DFT (r2SCAN) gives Ba2SeH2 in I4/mmm, no. 139 (+0.8% uniaxial deformation along [100]) an E_strain of 0.289 meV atom⁻¹ and a uniaxial stress σ (positive in tension) of 0.587 GPa.
MACE-MPA-0 (machine-learned potential) gives Cs3K2AgSb2 in R-3m, no. 166 (-1.2% biaxial strain parallel to (10-10)) an E_strain of 1.403 meV atom⁻¹ and a mean biaxial stress (tension positive) of -0.450 GPa.
DFT (r2SCAN) predicts that SiGe5N8 in Pm, no. 6 (+3.6% [001]/[010] shear strain) has an E_strain of 3.809 meV atom⁻¹ and a shear stress component of 2.792 GPa.
SevenNet-0 (machine-learned potential) predicts that high tridymite (SiO2) (+3.6% [1-100]/[0001] shear strain) has an E_strain of 3.204 meV atom⁻¹ and a shear stress component of 1.651 GPa.
MACE-MPA-0 (machine-learned potential) gives 87R-SiC in R3m (-0.75% uniaxial strain along [1-100]) an E_strain of 0.751 meV atom⁻¹ and a uniaxial stress σ (positive in tension) of -3.032 GPa.
DFT (LDA) gives rock salt PbTe in Fm-3m, no. 225 (+2.4% [110]/[001] shear strain) an E_strain of 0.927 meV atom⁻¹ and a shear stress component of 0.384 GPa.
CHGNet 0.3.0 (machine-learned potential) gives MnGaGe in P4/nmm, no. 129 (+2.4% biaxial strain parallel to (001)) (remark: doubtful: it relaxed to a cell whose proportions differ from the given one's by over 8%) an E_strain of 5.285 meV atom⁻¹ and a mean biaxial stress (tension positive) of 2.223 GPa.
PET-MAD-S 1.6 (machine-learned potential) gives Mn5Si3 in P6_3/mcm, no. 193 (-1% biaxial strain parallel to (0001)) an E_strain of 3.693 meV atom⁻¹ and a mean biaxial stress (tension positive) of -5.503 GPa.
DFT (LDA) gives WCo2Zn in P4/mmm, no. 123 (-2.4% biaxial strain parallel to (001)) (remark: doubtful) an E_strain of 14.66 meV atom⁻¹.
PET-OMAD-S (machine-learned potential) predicts that IrO2 in P42/mnm (+2.25% shear strain between [100] and [001]) has an E_strain of 1.920 meV atom⁻¹ and a shear stress component of 2.581 GPa.
DFT (r2SCAN) predicts that Ge5Si3C6 in Cm, no. 8 (+2% biaxial strain parallel to (001)) (remark: doubtful: two programs disagree under PBEsol) has an E_strain of 9.143 meV atom⁻¹.
DFT-PBEsol predicts that LaYScAlO6 in R3, no. 146 (-1.5% [11-20] uniaxial strain, lateral dimensions fixed) has an E_strain of 2.817 meV atom⁻¹ and a uniaxial stress σ (positive in tension) of -4.556 GPa.
MACE-MPA-0 (machine-learned potential) predicts that Sc2MnNi3 in Cmmm, no. 65 (+1.6% [001] uniaxial strain, lateral dimensions fixed) has an E_strain of 2.101 meV atom⁻¹ and a uniaxial stress σ (positive in tension) of 2.860 GPa.
PET-OMAD-S (machine-learned potential) predicts that CaSn4Se5 in R-3m (+2.4% shear strain between [0001] and [11-20]) has an E_strain of 2.105 meV atom⁻¹ and a shear stress component of 1.067 GPa.
WC predicts that tetragonal TiIr (-0.8% uniaxial deformation along [001]) (remark: doubtful) has an E_strain of 0.986 meV atom⁻¹.
PET-OMat-S+D3(BJ) (machine-learned potential) gives Ag3PSe4 in Pmn21 (+1.6% biaxial strain in the (100) plane, other dimensions held) an E_strain of 3.896 meV atom⁻¹ and a mean biaxial stress (tension positive) of 1.566 GPa.
rev-vdW-DF2 predicts that Hf4SnS3Se7 in P3m1 (+1.6% uniaxial strain along [1-100], other dimensions held) has an E_strain of 2.195 meV atom⁻¹ and a uniaxial stress σ (positive in tension) of 1.884 GPa.
PET-OMAD-S+D3(BJ) (machine-learned potential) gives α-Al4SiC4 (-1% biaxial strain parallel to (0001)) an E_strain of 3.236 meV atom⁻¹ and a mean biaxial stress (tension positive) of -4.888 GPa.
SevenNet-l3i5 (machine-learned potential) gives Hf3ZrC2 in Pm, no. 6 (+2% [010] uniaxial strain, lateral dimensions fixed) an E_strain of 4.789 meV atom⁻¹ and a uniaxial stress σ (positive in tension) of 4.433 GPa.
DFT (r2SCAN) gives Ta2O5 in C2/m, no. 12 (+1.2% uniaxial deformation along [100]) an E_strain of 0.038 meV atom⁻¹ and a uniaxial stress σ (positive in tension) of 0.365 GPa.
hybrid DFT (HSE06) predicts that Mg6Si2NF in Fm-3m, no. 225 (+1.6% biaxial strain parallel to (111)) has an E_strain of 3.888 meV atom⁻¹ and a mean biaxial stress (tension positive) of 2.446 GPa.
BEEF-vdW gives SrPd4O8 in R-3m, no. 166 (-3% biaxial strain parallel to (0001)) an E_strain of 16.66 meV atom⁻¹ and a mean biaxial stress (tension positive) of -5.761 GPa.
PET-OMAD-S (machine-learned potential) predicts that NbPdSi in Pnma (-1.2% biaxial strain in the (010) plane) has an E_strain of 3.438 meV atom⁻¹ and a mean biaxial stress (tension positive) of -3.139 GPa.
SevenNet-0 (machine-learned potential) predicts that AgCu4NiSn2 in Pm, no. 6 (-1% biaxial strain parallel to (010)) has an E_strain of 0.968 meV atom⁻¹ and a mean biaxial stress (tension positive) of -1.037 GPa.